| crystal | system | theory | remark | change in adsorption energy relative to the clean surface (positive = weaker binding) [eV] |
|---|---|---|---|---|
| atomic Cl adsorbed on Si-terminated CoSi2(111) precovered with 2.7 Me-amd per nm² | 1.49 nm² cell, Me-amd: N,N'-dimethylacetamidinate | rev-vdW-DF2 | this method missed its lab check on clean surfaces; the layer rearranges into a lower form than its reference; the layer has a lower arrangement that the search missed; the clean surface's cell may differ in width | -0.52 |
| Ti(CH3NCH2)(N(CH3)2) adsorbed on Al-terminated Al3Ti(110) precovered with 8.6 C per nm² | 1.4 nm² cell | optB88-vdW//rev-vdW-DF2 | the same calculation in rev-vdW-DF2 missed its lab check on clean surfaces; the surface itself rearranges; the layer rearranges into a higher form than its reference, and a lower one may exist; the program warned about an electronic state; the layer has a lower arrangement that the search missed; may include a further rebuilding of the surface | -1.20 |
| Si3H8 adsorbed on Si-terminated C54-TiSi2(111) precovered with 1.7 C6H6 per nm² | 1.82 nm² cell | RPBE//rev-vdW-DF2 | the same calculation in rev-vdW-DF2 missed its lab check on clean surfaces; a pose with a barely broken bond is lower; an adsorbed state may be short-lived; it may split as it lands; the clean surface's cell may differ in width; it binds differently on the clean surface | 0.07 |
| Mo(C6H6)(CO)3 adsorbed on CO-precovered Mo(110) with 9.1 CO per nm² | 1.75 nm² of surface per periodic cell | rev-vdW-DF2 | this method missed its lab check on clean surfaces; it may split as it lands | 0.55 |
| CH3CHI on EtCp-precovered Ru(0001) (1.9 EtCp/nm²) | 1.59 nm² of surface per periodic cell | r2SCAN+rVV10//rev-vdW-DF2 | the same calculation in rev-vdW-DF2 missed its lab check on clean surfaces; the clean surface's cell may differ in width | 0.27 |
| Ir(CH2CHCH2)(CO)3 adsorbed on CO-precovered Ir(111) with 5.6 CO per nm² | 1.61 nm² of surface per periodic cell | rev-vdW-DF2 | this method missed its lab check on clean surfaces; a bond is so stretched that an adsorbate may be little more than its pieces; a ligand is bound by another atom than usual; an adsorbed state may be short-lived; it may split as it lands | 0.66 |
| SiH3SiHSiH3 on TaSi2(10-12) with Si termination and an Br precoverage of 7.9 per nm² | 1.53 nm² of surface per periodic cell | rev-vdW-DF2 | this method missed its lab check on clean surfaces; the surface itself rearranges; an adsorbed state may be short-lived; an adsorbate has partly split; the layer has a lower arrangement that the search missed; may include a further rebuilding of the surface | 1.97 |
| Sc(Me-amd)3 adsorbed on Al/Sc-terminated Al3Sc(111) precovered with 6.9 CH3 per nm² | 2.03 nm² cell, Me-amd: N,N'-dimethylacetamidinate | optB88-vdW//rev-vdW-DF2 | the same calculation in rev-vdW-DF2 missed its lab check on clean surfaces; it binds differently on the clean surface | 1.55 |
| Al(CH3)2 on Al3Ta(110) with Al termination and an I precoverage of 5.7 per nm² | 1.4 nm² of surface per periodic cell | rev-vdW-DF2 | this method missed its lab check on clean surfaces; an adsorbed state may be short-lived; it binds differently on the clean surface | -0.34 |
| AlH(CH3)/NiAl(110) (Al/Ni termination, acac precoverage 2.4 × 10¹⁴ cm⁻²) | 1.64 nm² cell, acac: acetylacetonate | RPBE//rev-vdW-DF2 | the same calculation in rev-vdW-DF2 missed its lab check on clean surfaces; the clean surface's cell may differ in width | 0.04 |
| CHOH on Rh(111) with 1.9 preadsorbed MeCp ligands per nm² | 1.57 nm² of surface per periodic cell | rev-vdW-DF2 | this method missed its lab check on clean surfaces; the clean surface's cell may differ in width | 0.00 |
| SiH2Cl adsorbed on Co/Si-terminated CoSi(100) precovered with 3.2 Me-amd per nm² | 1.56 nm² cell, Me-amd: N,N'-dimethylacetamidinate | rev-vdW-DF2 | this method missed its lab check on clean surfaces; the layer has a lower arrangement that the search missed; the clean surface's cell may differ in width | 0.74 |
| Ru(acac)2(CO)2 adsorbed on Al-terminated RuAl(100) precovered with 4.3 C2H5 per nm² | 1.61 nm² cell, acac: acetylacetonate | RPBE//rev-vdW-DF2 | the same calculation in rev-vdW-DF2 missed its lab check on clean surfaces; it binds differently on the clean surface | 5.03 |
| SiH3SiH2* on Ni/Si-terminated NiSi(111) bearing 1.9 pre-adsorbed N,N′-dimethylacetamidinate (Me-amd) ligands per nm² | 1.54 nm² cell, Me-amd: N,N'-dimethylacetamidinate | RPBE//rev-vdW-DF2 | the same calculation in rev-vdW-DF2 missed its lab check on clean surfaces; the layer rearranges into a higher form than its reference, and a lower one may exist; the search may have missed a lower arrangement of the layer; the clean surface's cell may differ in width | -0.15 |
| SiH3SiH2 adsorbed on Ni-terminated δ-Ni2Si(100) (axes b < a < c) precovered with 2.9 PF3 per nm² | 1.05 nm² of surface per periodic cell | optB88-vdW//rev-vdW-DF2 | the same calculation in rev-vdW-DF2 missed its lab check on clean surfaces; the layer rearranges into a higher form than its reference, and a lower one may exist; a bond is so stretched that an adsorbate may be little more than its pieces | 0.18 |
| SiH3SiH2 adsorbed on Ru/Si-terminated CsCl-type RuSi(110) precovered with 6.2 CO per nm² | 0.97 nm² cell | optB88-vdW//rev-vdW-DF2 | the same calculation in rev-vdW-DF2 missed its lab check on clean surfaces; a bond is so stretched that an adsorbate may be little more than its pieces; an adsorbed state may be short-lived | 1.09 |
| Pt(CH3)2(CO)2 on the Si-terminated PtSi(011) surface (axes b < a < c) with a precoverage of 5.7 I per nm² | 1.58 nm² of surface per periodic cell | r2SCAN+rVV10//rev-vdW-DF2 | the same calculation in rev-vdW-DF2 missed its lab check on clean surfaces; the surface itself rearranges; it may split as it lands; it binds differently on the clean surface | 1.11 |